Calculated properties

With r²SCAN ΔSCF, we obtain for Ca on Ga's site next to interstitial F in wurtzite GaN (P63mc) (charge -2, atom: Ca with 1 F at 2.08 Å and 4 N at 2.23 to 2.34 Å, part of the defect) (remark: such values missed their lab check, which had only other elements) a Ca 2p core-level binding energy shift relative to substitutional Ca on the Ga site in charge state -1 of -0.40 eV, a Ca 2p BE shift due to initial-state effects, relative to the Ca-on-Ga defect at q = -1 of -0.46 eV and a final-state contribution to the Ca 2p core-level shift relative to Ca on the Ga site in charge state -1 of 0.06 eV.

Calculations on nitrogen-site oxygen paired with aluminum-site calcium in wurtzite aluminum nitride (P63mc) (charge 0, atom: Ca with 4 N at 2.18 to 2.92 Å and 1 O at 2.21 Å, part of the defect) with PBEsol ΔSCF on r²SCAN geometries (remark: such values missed their lab check, which had only other elements) yield a Ca 2p core-level binding energy shift relative to substitutional Ca on the Al site in charge state -1 of 1.05 eV.